Q: What does transition-state theory on optB88-vdW//r2SCAN+rVV10 give for the reaction Hf(NMe2)4 → C8H23HfN4* + H* (by C-H scission; Hf(NMe2)4 = tetrakis(dimethylamido)hafnium) at a full inhibitor layer of (dimethylamino)trimethylsilane (bound by SiMe3(NMe2) → SiC5H14N* + ½ H2; 2.0 per nm²) on clean (110) facet of W (1.48 nm² supercell, gas pressure 10 Pa) (remark: not checked against measurements; an unconfirmed saddle; the inhibitors move aside, over an unknown barrier; with estimated vibrations)?
A: The Arrhenius activation energy of the reaction from the adsorbed state (250 °C) is 0.82 eV, the log10 of the rate constant of the reaction from the adsorbed state in s⁻¹ (250 °C) is 0.6, the log10 of the reverse rate constant in s⁻¹ (250 °C) is 7.8 and the log10 of the reaction probability per collision (250 °C) is -11.0.

Task: estimate the RPBE//rev-vdW-DF2 result for Mo(cyclo[CCHCHCHCHCH]) adsorbed on Mo(321) (remark: the same calculation in rev-vdW-DF2 missed its lab check).
Answer: formation energy (against Mo(s), CH4(g) and H2(g)) 6.82 eV

Q: What does r2SCAN+rVV10 give for a top La atom (originally bonded to 8 Cl) carrying 3 hfac (the surface has 3 Cl fewer) on LaCl3(10-10) (1.96 nm² cell) (remark: a state may be metastable)?
A: The Bader charge of the La atom is 2.26 e, the total Bader charge of the ligands is -2.36 e, the outward displacement of the La atom is 0.58 Å, the length of the La atom's shortest bond to the surface is 2.91 Å and the number of the La atom's remaining bonds to the surface is 5.

Q: What does r2SCAN+rVV10 give for a single Co adatom on bare α-quartz SiO2(0001), closed by siloxane bridges?
A: The distance to the nearest O atom (at its lowest site) is 2.18 Å, the height above the clean surface's outermost atom (at its lowest site) is 2.12 Å, the Bader charge (at its lowest site) is 0.05 e and the magnitude of its Hirshfeld spin moment (at its lowest site) is 2.90 μB.

Task: estimate the B2GP-PLYP-D3(BJ)//ωB97X-D3(BJ) result for the gas-phase ion-pair formation e⁻ + B(AsH3) → B⁻ + AsH3⁺ + e⁻ (remark: not checked against measurements).
Answer: thermochemical threshold energy at 0 K 9.64 eV

Q: What does RPBE give for Al at the Σ5 (001) twist grain boundary in fcc Ir (area per solute atom of 0.74 nm²) (remark: the same calculation in r2SCAN missed its lab check)?
A: The segregation energy from a substitutional site in bulk Ir (negative if bound) (most stable site) is -0.21 eV.

Task: estimate the HSE result for a defect pair of Mg replacing In and an In vacancy in bixbyite indium sesquioxide (charge -1, spin 1/2, on the In site with 6 O at a mean 2.18 Å and the In site with 6 O at a mean 2.19 Å, about C1 symmetry, nucleus: O with 1 Mg at 2.15 Å and 3 In at 2.17 to 2.20 Å, 2.78 Å from the atom with the most spin).
Answer: net p spin on the atom (in its PAW sphere) 0.014 electrons

Q: What does r²SCAN give for Cl replacing O in magnesium monoxide (charge state +1)?
A: The on-site force constant of Cl (in any direction) is 15.2 eV/Å².

Q: What does r2SCAN+rVV10 give for a Pbcn ZrO2 (010) slab in vacuum (6 cation layers) (clean slab, indexed to a 5.0 × 5.6 × 5.2 Å bulk cell) (remark: not checked against measurements; the Pbcn crystal isn't quite a minimum; the film left that phase as it relaxed, and what it became depends on the search)?
A: The excess stress per face along the cell's 5.03 Å edge (positive if tensile) is 0.54 N/m, the excess stress per face perpendicular to the cell's 5.03 Å edge (positive if tensile) is 6.88 N/m and the magnitude of the shear excess stress per face along the cell's 5.03 Å edge is 5.90 N/m.

Task: estimate the r2SCAN+rVV10//rev-vdW-DF2 result for SiH transfer from adsorbed cyclo[CH(SiH)CHCHCHCH] to the Si-terminated (10-11) surface of hexagonal MoSi2 to leave adsorbed Cp (remark: the same calculation in rev-vdW-DF2 missed its lab check).
Answer: activation barrier from the adsorbed reactant 0.88 eV

Task: estimate the harmonic transition-state theory on rev-vdW-DF2 result for the reaction Ru(cymene)(chd)* → Ru(cyclo[C(C(CH3)2)CHCHC(CH3)CHCH])(chd)* + H* on Ru(0001) precovered with 5.0 H per nm² (1.59 nm² cell, chd: 1,3-cyclohexadiene, cymene: p-cymene) (remark: this method missed its lab check on clean surfaces' barriers; the search may have missed a lower arrangement of the layer; any barrier to entering the layer is left out; may be too fast, as any rise to the separated fragments isn't counted).
Answer: log10 of the reaction probability per collision from the gas (300 °C, if the layer doesn't block it) 0.0

Task: estimate the PBE0-D3(BJ)/SMD//B3LYP-D4 result for the process H2O2 + Hf(NH2)3(NHHf(NH2)3) → Hf(NH2)4 + Hf(NH2)3(OOH) in the aqueous phase (1 molar in pure water, molecules treated as undissociated, explicit solvent omitted) (remark: checked against only a few measurements).
Answer: Gibbs energy of reaction at 25 °C -57.7 kJ/mol

Q: What does r2SCAN+rVV10 give for a single H atom on freestanding graphene with a pore formed by removing one C₆ ring and replacing the 6 edge atoms with N (landing-site geometry)?
A: The distance from the sheet's mid-plane is 0.00 Å, the Bader charge of H is 0.55 e, the magnetic moment in the PAW sphere of H is 0.00 μB, the shortest distance from the guest H to the sheet's N is 1.02 Å and the largest displacement of an atom of the sheet is 0.06 Å.

Task: estimate the harmonic transition-state theory on rev-vdW-DF2 result for *SiCl2F2 → *SiClF2 + *Cl on C54-TiSi2(111) (Si-terminated) (remark: this method missed its lab check on barriers).
Answer: log10 of the forward rate constant in s⁻¹ (200 °C) 5.9, log10 of the forward rate constant in s⁻¹ (300 °C) 7.0, log10 of the forward rate constant in s⁻¹ (400 °C) 7.8, log10 of the backward rate constant in s⁻¹ (300 °C, per site at unit coverages) 2.1 and log10 of the reaction probability per collision from the gas (300 °C) -6.7

Task: estimate the transition-state theory on rev-vdW-DF2//r2SCAN+rVV10 result for the reaction F* + SiMe3(NMe2) → NMe2* + SiMe3F (SiMe3(NMe2) = (dimethylamino)trimethylsilane) on amorphous HfO2 with 6.7 F per nm² (1.19 nm² cell, gas at 10 Pa) (remark: this method missed its lab check on sticking probabilities; one patch of a glass that a learned potential made; the slab has a lower form).
Answer: Arrhenius activation energy of the reaction from the adsorbed state (250 °C) 1.49 eV, log10 of the rate constant of the reaction from the adsorbed state in s⁻¹ (250 °C) -1.5, log10 of the reverse rate constant in s⁻¹ (250 °C) 6.1 and log10 of the reaction probability per collision (250 °C) -9.9

Task: estimate the r2SCAN+rVV10 result for monoclinic (P21/c) HfO2 with Nd on 18.8% of the cation sites and compensating vacancies on 4.69% of the O sites (stress-free, one quasi-random Hf26Nd6O61 cell) (remark: not checked against measurements; the polar phase is strongly distorted).
Answer: energy relative to the polar Pca21 phase 8.1 meV per formula unit

Q: What does ωB97M-V//ωB97X-D3(BJ) give for the electron-attachment-induced fragmentation of vapor-phase GaH3(AsH3) into GaH2(AsH3)⁻ and neutral H (remark: not checked against measurements)?
A: The thermochemical threshold energy at 0 K is 2.32 eV.

Task: estimate the HSE06 + one-dimensional multiphonon theory result for N replacing O in indium gallium zinc oxide (space group P2/m) (ordered cation arrangement, at the O site with 2 Ga and 2 Zn nearest neighbours, mean distance 2.03 Å, net magnetization 2 μB in charge state +1 and 1 μB in charge state 0, metastable structure in charge state +1) (remark: one charge is never the lowest (negative U); from an extrapolated curve; near or past the s-wave limit, so it only shows fast capture; such values missed their lab check badly, and real capture can be far faster).
Answer: direct multiphonon capture cross-section at 300 K (hole capture at charge 0) 2.2e-15 cm², direct multiphonon capture cross-section at 150 K (hole capture at charge 0) 2e-15 cm², direct multiphonon capture cross-section at 450 K (hole capture at charge 0) 2.4e-15 cm², direct multiphonon capture coefficient at 300 K (hole capture at charge 0) 1.8e-08 cm³/s and activation energy of the capture cross-section near 300 K (hole capture at charge 0) 0.01 eV

Task: estimate the RPBE//rev-vdW-DF2 result for the reaction 21/10 [AlCl3]2(g) + TiI4(g) + 7/2 H2(g) → TiAl(s) + 14/5 AlCl2I(g) + 2/5 AlI3(g) + 7 HCl(g) (remark: this method missed its lab check, putting depositions too far uphill).
Answer: electronic reaction energy 8.69 eV, reaction free energy with each gas at 1 bar (200 °C) 5.80 eV, reaction free energy with each gas at 1 bar (300 °C) 5.23 eV and reaction free energy with each gas at 1 bar (400 °C) 4.66 eV

Task: estimate the PBEsol on r2SCAN geometries result for an Ge atom inserted into amorphous Ta2N (largest-void insertion with ionic relaxation, mean of the per-site values) (remark: the same calculation in r2SCAN missed its lab check; a learned potential made the glass; the glass settled further at some sites; other atoms move most in some hops; single hops understate the barrier to diffusion).
Answer: barrier of the easiest single hop 2.36 eV and solution energy at the easiest hop's saddle (against bulk Ge) 1.70 eV

Q: What does r2SCAN+rVV10 give for the reaction O-H* + WCl5 → O-WCl4* + HCl (first ligand exchange) on hydroxyl-terminated α-Al2O3(0001), 15.3 bridging OH per nm² (surface supercell of 1.37 nm²)?
A: The length of the new W-O bond in the product is 1.72 Å.

Task: estimate the CCSD(T)//ωB97X-D3(BJ) result for gaseous HfMe4 (name: tetramethylhafnium) (remark: not checked against measurements).
Answer: vertical ionization energy 9.55 eV and adiabatic ionization energy 8.79 eV

Task: estimate the r²SCAN result for a Ga atom (bonded to 4 O; 3.19 Å from the defect) at an O vacancy holding one H (charge +1; as H on metal; the missing O was bonded to 2 Ga and 1 Zn; nearest metals Ga at 1.8 Å, Zn at 1.9 Å, Zn at 2.5 Å, Ga at 3.2 Å and Zn at 3.6 Å) in Ga-Zn-O in the amorphous phase (Ga:Zn at. ratio 1:2) (remark: such values missed their lab check; a learned potential made the glass; includes a lasting rearrangement of the glass).
Answer: quadrupole coupling C_Q of ⁷¹Ga -25.3 MHz and field-gradient asymmetry η 0.57

Q: What does B2GP-PLYP-D3(BJ)//ωB97X-D3(BJ) give for the gas-phase ion-pair formation e⁻ + Mo(CO)(PMe3) → Mo(CO)⁻ + PMe3⁺ + e⁻ (remark: not checked against measurements; spin-contaminated; a ground state's spin is unsure)?
A: The thermochemical threshold energy at 0 K is 8.95 eV.